Calculated properties

- orthorhombic MoTa5 (Cmmm), (010) face, 6.9 Å thin film: LDA work function 5.02 eV
- tetragonal AuTi2 (I4/mmm), (001) face, 5.6 Å thin film: HSE06 work function 4.00 eV
- h-RuScSi, (10-10) face, 5.9 Å thin film: r²SCAN work function 3.93 eV
- trigonal PtY3Zn2 (P-3m1), (11-20) face, 9.8 Å thin film: HSE06 work function 3.53 eV
- orthorhombic Sc3Se (Cmcm), (001) face, 4.2 Å thin film: HSE06 work function 3.07 eV
- rhombohedral CuS2 (R-3m), (11-20) face, 12.7 Å thin film: r2SCAN+D3(BJ)-ATM work function 5.17 eV
- AuCu2Zn (I-4m2), (100) surface, 9.4 Å film: r2SCAN+rVV10 work function 4.62 eV
- tetragonal CuPd2V (P4/mmm), (110) face, 5.8 Å thin film: PBEsol work function 4.82 eV
- rhombohedral CN3Nb3Ti (R3m), (11-20) face, 4.6 Å thin film: r2SCAN+SOC work function 3.72 eV
- cubic InNiPdZn (F-43m), (110) face, 8.7 Å thin film: vdW-DF-cx work function 4.72 eV
- hexagonal AsC2SnTa4 (P-6m2), (11-20) face, 4.9 Å thin film: r²SCAN work function 3.94 eV
- rhombohedral Al4Pt2Rh (R-3m), (10-11) face, 10.8 Å thin film: HSE06 work function 3.99 eV
- RhTa, (001) slab, thickness ≈ 11 Å, indexed as {0001} in the underlying hexagonal cell: mBEEF work function 4.49 eV
- orthorhombic C3MoTi2 (Pnma), (001) face, 13.7 Å thin film: LDA work function 4.45 eV
- monoclinic Hf2Se3 (C2/c), (010) face, 22.3 Å thin film: HSE06 work function 3.91 eV
- tetragonal AgGa2Pt3 (P4/mmm), (110) face, 8.1 Å thin film: PBEsol work function 4.92 eV
- Cu3MgZn2, (10-10) slab, slab thickness of about 11 Å: PBEsol work function 4.35 eV
- monoclinic Nb4Pt (C2/m), (100) face, 13.2 Å thin film: PBEsol work function 3.69 eV
- cubic Cu2OTi3 (P4_132), (001) face, 5.0 Å thin film: vdW-DF-cx work function 3.49 eV
- orthorhombic TeZn (Pmmn), (001) face, 8.6 Å thin film: PBEsol work function 4.94 eV [experimental value: TeZn (F-43m): work function = 5.43 eV]
- orthorhombic MoSe4Ta (Pmma), freestanding sheet, thickness of 2 layers: r2SCAN+D3(BJ) work function 5.62 eV
- hexagonal AlN2SiTi4 (P-6m2), (11-20) face, 7.4 Å thin film: HSE12s work function 3.31 eV
- tetragonal DyNiSb2 (P4/nmm), (100) face, 4.3 Å thin film: PBEsol+SOC work function 4.06 eV
- tetragonal MgMnP (P4/nmm), (100) face, 5.6 Å thin film: r²SCAN work function 4.23 eV
- tetragonal GdIr2Si2 (I4/mmm), (100) face, 8.1 Å thin film: PBEsol (remark: not the ground state) work function 4.38 eV
- orthorhombic AlInZr2 (Pmmm), (110) face, 10.0 Å thin film: r²SCAN work function 4.14 eV
- tetragonal AlRh5Ti4 (P4/mmm), (101) face, 5.7 Å thin film: r²SCAN work function 4.05 eV
- trigonal Co3MoSi5 (P3m1), (11-20) face, 5.7 Å thin film: LDA work function 4.96 eV
- tetragonal AsSc4Te3 (I4/mmm), (100) face, 14.2 Å thin film: r²SCAN work function 3.23 eV
- Ni2Si, (100) film, about 8 Å thick, with Pd for the outermost Ni: SCAN+rVV10 work function 4.92 eV
- AuAgIn4 (P4/mmm), (101) surface, 11.3 Å film: HSE06 work function 4.02 eV
- monoclinic Al3Pt2Sr2 (C2/m), (001) face, 19.4 Å thin film: HISS work function 3.23 eV